Simulation summary

The band of the O-H stretch of OH bonded to Hf (the highest in wavenumber of 3 such; one mode per cell) at the reacting site before the step Hf-O-H* + SiMe3(NMe2) → Hf-O-SiMe3* + HNMe2 (earlier: HfCl4 binds at O-H and loses Cl as HCl, then H2O replaces the grafted group's Cl with OH, releasing HCl (three times)) on hydroxylated α-cristobalite SiO₂(101) (single silanols, 4.9 OH/nm²) (1.6 nm² cell) was studied in rev-vdW-DF2 (remark: not checked against measurements), where its infrared intensity (per cell, field normal to the surface) equals 100 km/mol.
The band of the Si-O stretch of OH bonded to Si (2 modes per cell) at the reacting site before the step O-H* + O-MoO2Cl* → (O)2MoO2* + HCl (earlier: MoO2Cl2 binds at O-H and loses Cl as HCl) on OH/H-terminated Si(100)-(2×1) (one of each per dimer, all OH on the same side of the dimer row) (1.2 nm² cell) was studied in GGA-PBEsol (remark: not checked against measurements; another conformer than in r2SCAN+rVV10), where its infrared intensity (per cell, field normal to the surface) equals 40 km/mol.